First-principles data

[HSE] MgScPdIn (F-43m): C44 = 51.16 GPa, Poisson's ratio (Hill) = 0.346